DFT results

Calculations on the coincidence interface of IrAl(110) with O-terminated α-quartz SiO2(0001) (domain-matched at 10:6 surface unit cells, 0° twist, SiO2 carrying strains of 1.4% and -0.6%) with r2SCAN (remark: an idealized interface; a lower structure may exist; the partner has distorted) yield a minimum interfacial Al-O distance of 1.70 Å, a minimum interfacial Al-Si distance of 3.00 Å, a minimum interfacial Ir-O distance of 3.05 Å and a minimum interfacial Ir-Si distance of 4.02 Å.